compound  symmetry  case  functional  remark  result
iron monosilicide  Pm-3m  Hf substitutional on Fe, 1 out of 16  r2SCAN meta-GGA  -  substitution energy 3.77 eV
BaMg2AgSi(100)  I4mm  9.1-Å-thick slab  PET-OMat-S (machine-learned potential)  -  surface energy 0.69 J/m²
CaPd2In7(100)  I4/mmm  4.6-Å-thick slab  HSE06 hybrid DFT  -  work function 3.87 eV
Ti2Ir2Au  P4/mbm  Co substitutional on Ir, 1 out of 12  r2SCAN meta-GGA  -  density of states within about 0.4 eV of the Fermi level 0.558 states/eV per atom
Ta4Mo(0001)  R-3m  9.4-Å-thick slab  HSE06 hybrid DFT  doubtful: it includes the strain energy of another functional's geometry  surface energy 3.60 J/m²
Zr4AuGaN2  P-6m2  -  HSE06 hybrid DFT  -  calculated band gap 0.00 eV
Zr3GeO8  I-42m  neutral Li interstitial, periodic cell with 24 atoms  M06-SX  -  calculated widest gap near the Fermi level 5.400 eV; calculated gap between filled and empty levels 0.458 eV; net spin moment of the cell 1 μB; largest spin moment on one atom 0.261 μB
Pd3CuZn(001)  Cmcm  8.1-Å-thick slab  HISS  doubtful: it includes the strain energy of another functional's geometry  surface energy 1.41 J/m²
Ti6CoCu5  C2/m  -  DFT-LDA  -  net magnetic moment 0.00 μB per atom
Zr4NO(110)  I41md  10.7-Å-thick slab  WC  -  work function 2.78 eV
Hg2Zn2S3Te  P3m1  (11-20) surface, 4.0 Å film  r2SCAN meta-GGA  -  ionization potential 5.92 eV
Nb2BAs  P63/mmc  Sb substitutional on As, 1 out of 8  r²SCAN+SOC  -  density of states within about 0.4 eV of the Fermi level 0.292 states/eV per atom
Ta3Mo  Pmma  (100) surface, 4.6 Å film  DFT (PBEsol)  -  density of states within about 0.2 eV of the Fermi level 1.240 states/eV per atom
SnTi3O7  P21/m  Ag substitutional on Sn, 1 out of 4  r²SCAN+rVV10  doubtful  net spin moment of the cell 1 μB
Ta5Mo(010)  Cmmm  6.9-Å-thick slab  r2SCAN meta-GGA  -  work function 4.87 eV
Au3Ga2Al  Pmmn  -  HSE06 hybrid DFT  doubtful: it includes the strain energy of another functional's geometry  formation energy -0.25 eV per atom